Simulation summary

gaseous Ni(PF3)4, 10 Pa in N2 diluent (100 Pa) by unimolecular rate theory on CCSD(T)//PBE0-D3(BJ) (remark: the same calculation in ωB97M-V missed its lab check on main-group rates) → log10 of the upper limit to the total single-step unimolecular decomposition rate in s⁻¹ at 100 °C -2.4, log10 of the upper limit to the total single-step unimolecular decomposition rate in s⁻¹ at 200 °C 2.4, log10 of the upper limit to the total single-step unimolecular decomposition rate in s⁻¹ at 300 °C 5.4, lower bound on the temperature at which the total one-step unimolecular decomposition rate reaches 0.01 s⁻¹ 105 °C